Q: What does r²SCAN on HSE06 geometries give for Ir_Zr in monoclinic ZrO2 (charge -2, spin 1/2, about C1 symmetry, nucleus: Zr with 7 O at 2.05 to 2.34 Å, 3.63 Å from the atom with the most spin) (remark: not checked against measurements; this charge is never the stable one; the sign means little, as η is near 1)?
A: The C_Q(⁹¹Zr) is 27.8 MHz.